Calculated properties

Q: What does DFT-PBEsol give for intermetallic CoRu5Ni2Cu6 (space group Amm2)?
A: The volume is 12.0 Å³ per atom.

Q: What does DFT-r2SCAN give for Ga substituting for Co (site 2 of 2) in C14 TaCo2 (space group P63/mmc) (12.5% Ga)?
A: The density of states within about 0.4 eV of the Fermi level is 1.061 states/eV per atom, the spin polarisation near the Fermi level is -17.51 %, the net spin moment of the cell is 12.48 μB and the largest spin moment on one atom is 1.748 μB.

Q: What does vdW-DF-cx give for Sr2MgIn7 (space group P-4m2)?
A: The density of states within about 0.4 eV of the Fermi level is 0.301 states/eV per atom.

Q: What does r²SCAN+SOC give for Y6Ge2BiTe3 (space group C2/m)?
A: The density of states within about 0.4 eV of the Fermi level is 0.235 states/eV per atom.